Crystal  Space group  Method  Remark  Result  measured
K2ZnO2  Ibam, orthorhombic  DFT (r2SCAN)  -  ω_max 505 1/cm; phonon band center 221 1/cm; Debye temperature from the mean lattice vibrational frequency 424 K; largest frequency gap in the phonon band structure 22 1/cm; zero-point energy 41.1 meV per atom; specific heat c_v at 298 K 0.632 kJ/(kg K)  -
FeSn2F6  P-1, triclinic  r2SCAN+U+rVV10  -  ω_max 453 1/cm; frequency of the highest longitudinal optical (LO) mode at the Γ point 453 1/cm; phonon band center 205 1/cm; Debye temperature from the mean lattice vibrational frequency 393 K; largest frequency gap in the phonon band structure 0 1/cm; zero-point energy 38.1 meV per atom  -
K2CaThSe4  P2/m, monoclinic  r2SCAN+rVV10  -  ω_max 241 1/cm; frequency of the highest longitudinal optical (LO) mode at the Γ point 241 1/cm; phonon band center 127 1/cm; Debye temperature from the mean lattice vibrational frequency 244 K; largest frequency gap in the phonon band structure 0 1/cm; zero-point energy 23.6 meV per atom  -
magnesium dibromide  P-3m1, trigonal  r2SCAN+rVV10  -  ω_max 340 1/cm; frequency of the highest longitudinal optical (LO) mode at the Γ point 340 1/cm; phonon band center 149 1/cm; Debye temperature from the mean lattice vibrational frequency 287 K; largest frequency gap in the phonon band structure 43 1/cm; zero-point energy 27.8 meV per atom  -
Sr6TeSe5  C2/m, monoclinic  r2SCAN+rVV10  -  ω_max 201 1/cm; frequency of the highest longitudinal optical (LO) mode at the Γ point 201 1/cm; phonon band center 116 1/cm; Debye temperature from the mean lattice vibrational frequency 222 K; largest frequency gap in the phonon band structure 0 1/cm; zero-point energy 21.5 meV per atom  -
burnt lime  P63/mmc, hexagonal  DFT (r2SCAN)  -  ω_max 569 1/cm; frequency of the highest longitudinal optical (LO) mode at the Γ point 569 1/cm; phonon band center 301 1/cm; Debye temperature from the mean lattice vibrational frequency 578 K; largest frequency gap in the phonon band structure 0 1/cm; zero-point energy 56.1 meV per atom  CaO (NaCl type, Fm-3m): zone-centre LO phonon 587 cm⁻¹ (infrared reflection analysis); CaO (rock salt, Fm-3m): Debye temperature 674.4 K (298 K, from elastic constants, Hill average, pulse ultrasonics)
Ag3ZnF6  P21/c, monoclinic  DFT (r2SCAN)  -  ω_max 471 1/cm; frequency of the highest longitudinal optical (LO) mode at the Γ point 456 1/cm; phonon band center 190 1/cm; Debye temperature from the mean lattice vibrational frequency 364 K; largest frequency gap in the phonon band structure 0 1/cm; zero-point energy 35.3 meV per atom  -
KF·2H2O  Pmc21, orthorhombic  r2SCAN+rVV10  -  ω_max 3602 1/cm; frequency of the highest longitudinal optical (LO) mode at the Γ point 3602 1/cm; phonon band center 981 1/cm; Debye temperature from the mean lattice vibrational frequency 1882 K; largest frequency gap in the phonon band structure 1676 1/cm; zero-point energy 182.5 meV per atom  -
Cs3Ti2Br9  Cmc21  r2SCAN+U+rVV10  -  ω_max 299 1/cm; frequency of the highest longitudinal optical (LO) mode at the Γ point 297 1/cm; phonon band center 105 1/cm; Debye temperature from the mean lattice vibrational frequency 201 K; largest frequency gap in the phonon band structure 29 1/cm; zero-point energy 19.5 meV per atom  -
Ag5F8  C2/m  DFT (r2SCAN)  has imaginary modes; may be too low, without LO-TO splitting  ω_max 503 1/cm  -
Ta3VO8  Cm, monoclinic  r2SCAN+U  has imaginary modes; may be too low, without LO-TO splitting  ω_max 897 1/cm  -
neodymium oxysulphide  P-3m1, trigonal  DFT (r2SCAN)  -  ω_max 534 1/cm; frequency of the highest longitudinal optical (LO) mode at the Γ point 533 1/cm; phonon band center 258 1/cm; Debye temperature from the mean lattice vibrational frequency 495 K; largest frequency gap in the phonon band structure 0 1/cm; zero-point energy 48.0 meV per atom  -
NaNbS6  Cc, monoclinic  DFT (r2SCAN)  -  ω_max 525 1/cm; frequency of the highest longitudinal optical (LO) mode at the Γ point 524 1/cm; phonon band center 233 1/cm; Debye temperature from the mean lattice vibrational frequency 447 K; largest frequency gap in the phonon band structure 160 1/cm; zero-point energy 43.4 meV per atom  -
KAsOF4  P21/c, monoclinic  DFT (r2SCAN)  -  ω_max 764 1/cm; phonon band center 333 1/cm; Debye temperature from the mean lattice vibrational frequency 639 K; largest frequency gap in the phonon band structure 52 1/cm; zero-point energy 61.9 meV per atom; specific heat c_v at 298 K 0.660 kJ/(kg K)  -
ordered Li2Sr0.5Ca0.5SiO4  Pbcm, orthorhombic  DFT (r2SCAN)  -  ω_max 1002 1/cm; frequency of the highest longitudinal optical (LO) mode at the Γ point 1002 1/cm; phonon band center 443 1/cm; Debye temperature from the mean lattice vibrational frequency 850 K; largest frequency gap in the phonon band structure 188 1/cm; zero-point energy 82.4 meV per atom  -
Sr10(PO4)6S  P-3  DFT (r2SCAN)  -  ω_max 1112 1/cm; frequency of the highest longitudinal optical (LO) mode at the Γ point 1112 1/cm; phonon band center 413 1/cm; Debye temperature from the mean lattice vibrational frequency 793 K; largest frequency gap in the phonon band structure 343 1/cm; zero-point energy 76.9 meV per atom  -